First-principles data

non-crystalline In2O3, O atom (bonded to 3 In; 3.89 Å from the defect) at interstitial H (charge +1; as a hydroxyl; nearest metals In at 2.7 Å, In at 2.7 Å, In at 2.8 Å, In at 3.1 Å and In at 3.3 Å); DFT-r2SCAN (remark: not checked against measurements; a learned potential made the glass; includes a lasting rearrangement of the glass; without the cell's charged background, about 0.2 eV higher per unit of positive charge; with the core hole its sign may differ); initial-state O 1s binding energy relative to the average for oxygen in the defect-free film: 0.65 eV; defect-induced initial-state shift in the O 1s binding energy of the same atom: -0.12 eV
Cu2O(100) with 5.6 bridging OH per nm² (a model of copper's native oxide), reaction [C2H3O2]* + MoCl5 → Cl* + [C2H3O2]MoCl4* at a full inhibitor layer of acetic acid (bound by AcOH + OH* → C2H3O2* + H2O; 5.6 per nm²), less one molecule per cell,, 1.43 nm² cell; rev-vdW-DF2//r2SCAN+rVV10 (remark: not checked against measurements; from a constrained structure, not a true saddle; the constraint may raise the top); transition-state level, with the zero of energy at the separated reactants: -0.32 eV; surface reaction barrier starting from the adsorbed state: 0.44 eV
second transition state in the aqueous cleavage of the Si-O bond of Si(OH)F2-OH by OH⁻, 3 further explicit waters, etchant at 1 mol/L, associative path; at this point: Si-O breaks and 2 H transfers; B3LYP-D4/C-PCM; internuclear distance of the scissile Si–O bond to the leaving group: 2.196 Å; magnitude of the unstable-mode frequency: 186 1/cm
PtAl (#198), free-standing 0.84 nm thick (111) film, asymmetric slab of 12 atomic layers, Pt-terminated top surface cut 0.87 Å above the next Al layer, T = 300 K, transport along [1-21]; PBEsol on rescaled r2SCAN geometries (remark: not checked against measurements); ballistic Landauer conductance per width: 3.33 G₀/nm; ballistic conductance normalised to cross-sectional area: 0.306 ×10¹⁵ S/m²; ballistic conductance per unit area relative to bulk: 1.48; electrical conductivity normalized to the bulk value for the same constant relaxation time: 0.788
hydroxylated α-cristobalite SiO2(101) (single silanols, 4.9 OH/nm²), N atom (in Cl3H3MoN2; bonded to 2 H and N; donating an H bond to O) of the adsorbed product of the step O-MoCl4* + N2H4 → O-MoCl3(NHNH2)* + HCl (earlier: MoCl5 binds at O-H and loses Cl as HCl), surface coverage 0.61 nm⁻²; r2SCAN on r2SCAN+rVV10 geometries (remark: the product may have lower forms); ground-state Bader charge of N: -0.74 e; Bader atomic charge q(N) in the core-hole final state, hole charge counted: -0.94 e; site-resolved N spin moment in the electronic ground state: -0.12 Bohr magnetons; μ_spin(N) with the core hole: 0.00 Bohr magnetons; Bader electron gain ΔN of the adsorbate in response to core ionization (overestimates the transferred charge): 0.16
Σ89 (13 3 0)[001] symmetric tilt grain boundary in bcc Mo; RPBE (remark: not checked against measurements); work of separation of the interface: 4.06 J m-2
gas-phase dissociative ionization e⁻ + Se(OH)(OiPr) → Se(OH)⁺ + OiPr + 2 e⁻; PBE0-D3(BJ)//ωB97X-D3(BJ) (remark: not checked against measurements); thermochemical threshold at 0 K: 11.48 eV
hydroxylated monoclinic ZrO2(-111), with 4.5 bridging OH per nm², bis(dimethylamino)dimethylsilane adsorbed, 1.33 nm² cell, gas at 10 Pa; transition-state theory on rev-vdW-DF2//r2SCAN+rVV10 (remark: not checked against measurements; includes a rearrangement of the surface); log10 of the equilibrium fractional coverage by the intact molecule at 250 °C, ignoring reactions: -5.8